Computed values

monoclinic ordered Sc4BNSe1.5S0.5 in C2/m
functional: r2SCAN meta-GGA
average volume per atom: 16 Å^3/atom